formula; case; method; remark; result
the aqueous cleavage of the Ge-H bond of GeH(GeH3)2-H (a cluster model of germanium) by OH⁻; 6 further explicit waters, etchant at 1 mol/L, direct path with no adduct; r²SCAN-D4/SMD//B3LYP-D4; "this method missed its lab check; ωB97M-V's barriers for Ge and SiGe are far above those from measured etch rates"; "Δ‡G at 25 °C (greatest increase from the reactants or any preceding local minimum) 119.5 kJ mol⁻¹; log10(k_Eyring/s⁻¹) per bond at 25 °C with 1 mol/L etchant -8.1"
Si–H oxidation in Si(SiH3)F2–H (Si cluster model) by CH3CO3H(aq); multistep oxidation in 1 M etchant with 3 extra explicit solvent waters; LC-ωPBE-D3(BJ)/SMD//B3LYP-D4; this method missed its lab check; "Δ‡G at 25 °C (greatest increase from the reactants or any preceding local minimum) 92.7 kJ mol⁻¹; log10(k_Eyring/s⁻¹) per bond at 25 °C with 1 mol/L etchant -3.5"
the aqueous cleavage of the Si-C bond of Si(OH)3-CH3 (a cluster model of a low-k organosilicate) by F⁻ with NH4⁺; 3 further explicit waters, etchant at 1 mol/L, its parts already together, associative path; PBE0-D3(BJ)/SMD//B3LYP-D4; this method missed its lab check; "Δ‡G at 25 °C (greatest increase from the reactants or any preceding local minimum) 161.6 kJ mol⁻¹; log10 of the Eyring rate constant per bond (s⁻¹) at 25 °C and 1 M preassociated etchant -15.5"
neutral Si–O bond hydrolysis in Si(OH)3–OSiH3 (SiO2 cluster model) in water; associative pathway in pure water, 2 extra explicit H2O; r²SCAN-D4/SMD//B3LYP-D4; this method missed its lab check; "Δ‡G at 25 °C (greatest increase from the reactants or any preceding local minimum) 78.2 kJ mol⁻¹; log10 of the per-bond transition state theory rate in s⁻¹ at 25 °C in pure H2O -0.9"
aqueous cleavage of the Si-O bond of Si(CH2SiH3)(OH)2-OSiH3 (a cluster model of a low-k film or a silane's monolayer) by HF2⁻; plus 3 explicit H2O, etchant conc. 1 M, proceeding associatively; r²SCAN-D4/SMD//B3LYP-D4; "this method missed its lab check; a lower path may exist"; "Δ‡G at 25 °C (greatest increase from the reactants or any preceding local minimum) 61.2 kJ mol⁻¹; log10(k_Eyring/s⁻¹) per bond at 25 °C with 1 mol/L etchant 2.1"
aqueous cleavage of the Si-O bond of Si(C2H5)(OH)2-OSiH3 (a cluster model of a low-k film or a silane's monolayer) by H3PO4; 3 additional explicit water molecules, 1 M etchant, associative pathway, not the lowest path found; ωB97M-V/SMD//B3LYP-D4; this method missed its lab check; Δ‡G at 25 °C (greatest increase from the reactants or any preceding local minimum) 90.7 kJ mol⁻¹
aqueous cleavage of the Si-O bond of Si(OH)2-O in the ring Si(OH)2O(SiH2O)4 (a cluster model of SiO2) by water (helped by H3PO4); 3 additional explicit water molecules, 1 M etchant, associative pathway, not the lowest path found; PBE0-D3(BJ)/SMD//B3LYP-D4; this method missed its lab check; Δ‡G at 25 °C (greatest increase from the reactants or any preceding local minimum) 82.4 kJ mol⁻¹
wet chemical oxidation of the Si-Si bond in silicon (cluster model SiF3-Si(SiH3)3) by aqueous HO2⁻; multistep oxidation in 1 M etchant with 3 extra explicit solvent waters; ωB97M-V/SMD//B3LYP-D4; this method missed its lab check; "Δ‡G at 25 °C (greatest increase from the reactants or any preceding local minimum) 35.7 kJ mol⁻¹; log10(k_Eyring/s⁻¹) per bond at 25 °C with 1 mol/L etchant 6.5"
the aqueous cleavage of the Si-Si bond of Si(OSiH3)(SiH3)2-SiH3 (a cluster model of silicon under its native oxide) by HF; 3 further explicit waters, etchant at 1 mol/L, associative path; ωB97M-V/SMD//B3LYP-D4; this method missed its lab check; "Δ‡G at 25 °C (greatest increase from the reactants or any preceding local minimum) 97.0 kJ mol⁻¹; log10(k_Eyring/s⁻¹) per bond at 25 °C with 1 mol/L etchant -4.2; base-10 logarithm of the second-order rate constant per bond in L/(mol·s) from the Eyring equation at 25 °C and infinite dilution -4.2"
cleavage of the Si-N bond in Si(NHSiH3)2(OH)-NHSiH3 (Si3N4 cluster model) by aqueous HF in the presence of acetic acid; microsolvated by 3 additional H2O, c(preassociated etchant) = 1 mol/L, associative path; r²SCAN-D4/SMD//B3LYP-D4; "this method missed its lab check; ωB97M-V's Si-N barriers are far below those from measured etch rates"; "Δ‡G at 25 °C (greatest increase from the reactants or any preceding local minimum) 32.9 kJ mol⁻¹; log10 of the Eyring rate constant per bond (s⁻¹) at 25 °C and 1 M preassociated etchant 7.0"
aqueous cleavage of the Si-O bond of Si(CH3)(OH)2-OSiH3 (a cluster model of a low-k organosilicate) by water (helped by F⁻); plus 3 explicit H2O, etchant conc. 1 M, proceeding associatively; LC-ωPBE-D3(BJ)/SMD//B3LYP-D4; "this method missed its lab check; a lower path may exist"; "Δ‡G at 25 °C (greatest increase from the reactants or any preceding local minimum) 106.3 kJ mol⁻¹; log10(k_Eyring/s⁻¹) per bond at 25 °C with 1 mol/L etchant -5.8"
cleavage of the Si–N bond of the silicon nitride cluster model Si(NH2)2F-NH2 by HF in aqueous solution; 3 additional explicit water molecules, 1 M etchant, associative pathway, not the lowest path found; ωB97M-V/C-PCM//B3LYP-D4; "this method missed its lab check; ωB97M-V's Si-N barriers are far below those from measured etch rates"; Δ‡G at 25 °C (greatest increase from the reactants or any preceding local minimum) 45.7 kJ mol⁻¹
HCl-induced Ge-Ge bond breaking in Ge(GeH3)(OH)2-GeH3 (a germanium cluster model) in water; 3 extra explicit H2O, preassociated etchant at 1 mol/L, alternative to the lowest path found, direct route, no adduct; PBE0-D3(BJ)/SMD//B3LYP-D4; "this method missed its lab check; ωB97M-V's barriers for Ge and SiGe are far above those from measured etch rates"; Δ‡G at 25 °C (greatest increase from the reactants or any preceding local minimum) 127.5 kJ mol⁻¹
cleavage of the Si–Ge bond by aqueous OH⁻ in the SiH(GeH3)2-GeH3 cluster model of SiGe; plus 3 explicit H2O, etchant conc. 1 M, proceeding associatively; PBE0-D3(BJ)/SMD//B3LYP-D4; "this method missed its lab check; ωB97M-V's barriers for Ge and SiGe are far above those from measured etch rates"; "Δ‡G at 25 °C (greatest increase from the reactants or any preceding local minimum) 60.9 kJ mol⁻¹; log10(k_Eyring/s⁻¹) per bond at 25 °C with 1 mol/L etchant 2.1"
aqueous cleavage of the Si-O bond of Si(CH3)3-OSi(OH)3 (a cluster model of a silylated oxide or low-k film) by OH⁻ with N(CH3)4⁺; microsolvated by 3 additional H2O, c(preassociated etchant) = 1 mol/L, associative path; LC-ωPBE-D3(BJ)/SMD//B3LYP-D4; this method missed its lab check; "Δ‡G at 25 °C (greatest increase from the reactants or any preceding local minimum) 86.7 kJ mol⁻¹; log10 of the Eyring rate constant per bond (s⁻¹) at 25 °C and 1 M preassociated etchant -2.4"
aqueous Ge(OGeH3)(OH)2-OGeH3 + F⁻ reaction (Ge–O cleavage, GeO2 cluster model); plus 3 explicit H2O, etchant conc. 1 M, proceeding associatively; r²SCAN-D4/SMD//B3LYP-D4; this method missed its lab check; "Δ‡G at 25 °C (greatest increase from the reactants or any preceding local minimum) 51.6 kJ mol⁻¹; log10(k_Eyring/s⁻¹) per bond at 25 °C with 1 mol/L etchant 3.7"